Simulation summary

At the r2SCAN level, Ag3In2(AsO4)3 in C2/c shows a K/μ of 2.74, a longitudinal sound velocity v_L of 4.70 km s⁻¹, a transverse speed of sound of 2.33 km s⁻¹, a mean sound velocity v_m of 2.62 km s⁻¹, a Debye characteristic temperature of 328 K and a minimum phonon thermal conductivity of 0.92 W/(m K).
According to r2SCAN, zirconium iron copper phosphide (Zr3Fe2Cu2P4) in P-3m1 has a magnetic moment per atom of 0.00 μB per atom.
According to r2SCAN, intermetallic Ca3Ni7Pd2 in R-3m has a ħω_p of 3.19 eV, a r.m.s. Fermi speed of 3.25 ×10⁵ m/s, a λ × ρ_0 of 18.0 ×10⁻¹⁶ Ω m², a minimum plasma frequency of 2.71 eV, a Drude plasma energy (maximum over directions) of 3.41 eV and a product of resistivity and electron mean free path along the most favourable axis of 16.1 ×10⁻¹⁶ Ω m².
According to r2SCAN, intermetallic SrLaGa3 in Cmcm has a number of electrons in occupied 4p states per Ga atom of 2.4 and a DOS-weighted average of E − E_F over occupied Ga 4p states of -1.90 eV.
According to r2SCAN+rVV10, strontium zirconium selenide (Sr2ZrSe4) in Pbam has a K/μ of 1.90, a longitudinal sound velocity v_L of 4.16 km s⁻¹, a transverse speed of sound of 2.32 km s⁻¹, a mean sound velocity v_m of 2.58 km s⁻¹, a Debye characteristic temperature of 253 K and a minimum phonon thermal conductivity of 0.53 W/(m K).
According to r2SCAN, barium palladium neptunium sulfide (BaPdNpS3) in P2_1/m has a heat of formation of -1.79 eV/atom.
At the r2SCAN level, ordered CuGeAs1.5P0.5 in C2 shows a ħω_p of 4.03 eV, a r.m.s. Fermi speed of 4.97 ×10⁵ m/s, a λ × ρ_0 of 17.2 ×10⁻¹⁶ Ω m², a minimum plasma frequency of 3.95 eV, a Drude plasma energy (maximum over directions) of 4.16 eV and a product of resistivity and electron mean free path along the most favourable axis of 16.8 ×10⁻¹⁶ Ω m².
At the r2SCAN level, chromium platinum antimonide (Cr2Pt9Sb) in P4/mmm shows an average Bader charge of Cr of 1.19 e, an average Bader charge of Pt of -0.38 e and an average Bader charge of Sb of 1.04 e.
According to r2SCAN, Y3GeSe2 in Immm has a heat of formation of -1.82 eV/atom.
At the r2SCAN+rVV10 level, lanthanum ytterbium selenide (LaYbSe3) in Cmcm shows an average Bader charge of La of 1.85 e, an average Bader charge of Yb of 1.75 e and an average Bader charge of Se of -1.20 e.
According to r2SCAN+rVV10, rubidium lithium neptunium sulfide (RbLiNpS3) in Cmcm has a Np spin moment magnitude (with SOC) of 2.77 Bohr magnetons.
According to r2SCAN, Sc2IrPt in Fm-3m has an optical absorption per unit volume of a small spherical particle in water between 400 and 700 nm of 27 μm²/μm³ and an optical absorption per unit volume of a small spherical particle in water between 700 and 1350 nm of 4.7 μm²/μm³.